First-principles data

CsLiCdSe2 (No. 119) was studied in MACE-MPA-0+D3(BJ) (machine-learned potential), where its Hill shear modulus equals 14.48 GPa, its Young's modulus (Voigt–Reuss–Hill average) equals 36.11 GPa, its C11 equals 50.01 GPa, its C12 equals 12.67 GPa, its C13 equals 14.31 GPa and its C33 equals 33.90 GPa. AgGa2SbTe2 (No. 119) was studied in DFT (PBEsol), where its Hill shear modulus equals 19.82 GPa, its Young's modulus (Voigt–Reuss–Hill average) equals 52.42 GPa, its C11 equals 77.27 GPa, its C12 equals 28.27 GPa, its C13 equals 40.51 GPa and its C33 equals 69.62 GPa. Within DFT (PBEsol), Al5P2As2Sb (No. 160) is found to have a Hill shear modulus of 38.78 GPa, a Young's modulus (Voigt–Reuss–Hill average) of 98.65 GPa, a C11 of 130.9 GPa, a C12 of 45.59 GPa and a C13 of 38.44 GPa. Within PET-OMat-S (machine-learned potential), Ti2WAl9 (No. 69) is found to have a Hill shear modulus of 90.05 GPa, a Young's modulus (Voigt–Reuss–Hill average) of 216.3 GPa, a ν (Hill average) of 0.201, a polycrystalline P-wave velocity of 7.184 km/s, a transverse elastic wave velocity in the polycrystal of 4.394 km/s and a θD from the mean sound velocity of 579.3 K. Within PET-OMAD-S (machine-learned potential), TiNbTa4C6 (C2/m) is found to have a Hill shear modulus of 157.1 GPa, a Young's modulus (Voigt–Reuss–Hill average) of 398.9 GPa, a maximum zone-centre vibrational frequency of the computational cell of 708.4 cm-1, a mixing energy relative to TiTa2C3 and NbTa2C3 in the Immm structure of -2.466 meV/atom, a ν (Hill average) of 0.270 and a polycrystalline P-wave velocity of 6.439 km/s. In3PBi2 (No. 156) was studied in DFT (PBEsol), where its Hill shear modulus equals 15.86 GPa, its Young's modulus (Voigt–Reuss–Hill average) equals 42.20 GPa, its C11 equals 63.94 GPa, its C12 equals 31.65 GPa, its C13 equals 27.11 GPa and its C33 equals 74.07 GPa. Within MACE-MPA-0+D3(BJ) (machine-learned potential), Mg2Si2P2SbAs (No. 1) is found to have a Hill shear modulus of 23.10 GPa, a Young's modulus (Voigt–Reuss–Hill average) of 62.79 GPa, a maximum zone-centre vibrational frequency of the computational cell of 456.4 cm-1, a mixing energy relative to MgSiPAs and MgSiPSb in the Cc structure of 7.353 meV/atom, a ν (Hill average) of 0.359 and a polycrystalline P-wave velocity of 5.658 km/s. Within PET-OMat-S (machine-learned potential), RbMg4As3 (No. 123) is found to have a Hill shear modulus of 15.18 GPa, a Young's modulus (Voigt–Reuss–Hill average) of 37.81 GPa, a C11 of 76.17 GPa, a C12 of 11.84 GPa, a C13 of 6.07 GPa and a C33 of 36.86 GPa. Li2AlO2F (No. 164) was studied in DFT (PBEsol), where its Hill shear modulus equals 90.10 GPa, its Young's modulus (Voigt–Reuss–Hill average) equals 217.7 GPa, its C11 equals 326.1 GPa, its C12 equals 75.15 GPa and its C13 equals 32.68 GPa. SrMgAl3 (No. 119) was studied in PET-MAD-S 1.6 (machine-learned potential), where its Hill shear modulus equals 33.84 GPa, its Young's modulus (Voigt–Reuss–Hill average) equals 81.54 GPa, its C11 equals 82.88 GPa, its C12 equals 21.12 GPa, its C13 equals 30.56 GPa and its C33 equals 85.09 GPa. Al2NP (No. 156) was studied in GAM, where its Hill shear modulus equals 66.40 GPa, its Young's modulus (Voigt–Reuss–Hill average) equals 165.1 GPa, its C11 equals 188.0 GPa, its C12 equals 63.26 GPa, its C13 equals 55.17 GPa and its C33 equals 247.8 GPa. Within PET-MAD-S 1.6 (machine-learned potential), Sc3Tl2InS6 (No. 12) is found to have a Hill shear modulus of 29.60 GPa, a Young's modulus (Voigt–Reuss–Hill average) of 73.28 GPa, a ν (Hill average) of 0.238, a polycrystalline P-wave velocity of 4.123 km/s, a transverse elastic wave velocity in the polycrystal of 2.418 km/s and a θD from the mean sound velocity of 279.6 K.